Within HSE06, Ba2Cu(PO4)2 (C2/m) is found to have a calculated least direct gap of 4.21 eV.

Y2SiO4Se (Pbcm) was studied in r2SCAN+SOC, where its valence spin splitting equals 0.00 meV, its valence spin splitting coefficient α equals 0.00 eV Å, its conduction spin splitting equals 0.00 meV and its conduction spin splitting coefficient α equals 0.00 eV Å.

AuZrGe (Pnma) was studied in r²SCAN, where its mean Bader basin volume (Zr) equals 15.1 Å³, its mean Bader basin volume (Au) equals 21.8 Å³ and its mean Bader basin volume (Ge) equals 17.7 Å³.

Within r2SCAN+rVV10, LiPb2BiTe4 (P2/m) is found to have a calculated band gap of 0.27 eV.

CuBiCsBr6 (P1) was studied in r2SCAN+rVV10, where its electron mass (at 26° from [01−1]) equals 3.0 m_e, its electron mass (at 16° from the normal to the bc plane) equals 6.1 m_e and its electron mass (at 18° from [011]) equals 28 m_e.

Rb2SrMnI6 (R-3) was studied in r2SCAN+U+rVV10, where its mean Bader charge (Rb) equals 0.85 e, its mean Bader charge (Sr) equals 1.53 e, its mean Bader charge (Mn) equals 1.25 e and its mean Bader charge (I) equals -0.75 e.

AlCsH5As3O12 (Cc) was studied in r²SCAN, where its field gradient Vzz (Cs) equals 11.5 ×10²¹ V/m², its field gradient's asymmetry (Cs) equals 0.60, its quadrupole coupling size (Cs) equals 0.953 MHz, its highest NQR line (Cs) equals 0.197 MHz, its field gradient Vzz (Al) equals 0.75 ×10²¹ V/m² and its field gradient's asymmetry (Al) equals 0.83.

Rb2Bi2Se3O9F2 (Cm) was studied in r²SCAN, where its elastic constant (C11) equals 56.9 GPa, its elastic constant (C12) equals 21.3 GPa, its elastic constant (C13) equals 26.5 GPa, its elastic constant (C22) equals 84.5 GPa, its elastic constant (C23) equals 32.9 GPa and its elastic constant (C33) equals 69.8 GPa.

Rh3Y2Sb (P63/mmc) was studied in r²SCAN, where its bulk modulus equals 143 GPa.

MoAlSc2O6 (R3) was studied in r2SCAN+U shifted to the HSE06 gap, where its refractive index at 589 nm (across c) equals 2.22 and its refractive index at 589 nm (along c) equals 2.16.

UH12C8O6 (P-1) was studied in r2SCAN+rVV10, where its mean electron effective mass equals 46.00 m_e.

Within r²SCAN, Cs2LiIrC6N6 (Fm-3m) is found to have an energy above hull of 14 meV/atom, a cohesive energy of 5.60 eV/atom, a density of 3.35 g/cm³ and a formation energy with spin-orbit coupling of -0.320 eV/atom.

RuVTa3 (C2/m) was studied in r²SCAN, where its nearest neighbours (Ta–Ru) equals 2.72 Å, its nearest neighbours (Ta–V) equals 2.73 Å and its nearest neighbours (V–Ru) equals 2.73 Å.

Within r²SCAN, Cs2CeF6 (P-3m1) is found to have a field gradient Vzz (Cs) of -4.11 ×10²¹ V/m², a field gradient's asymmetry (Cs) of 0.00, a quadrupole coupling size (Cs) of 0.341 MHz, a highest NQR line (Cs) of 0.073 MHz, a field gradient Vzz (Ce) of 13.4 ×10²¹ V/m² and a field gradient's asymmetry (Ce) of 0.00.

Y2SeI2 (R-3m) was studied in HSE06, where its calculated band gap equals 0.00 eV.

CuAgRb2Cl6 (I4/mmm) was studied in r2SCAN+U+rVV10, where its volume equals 24.6 Å³/atom.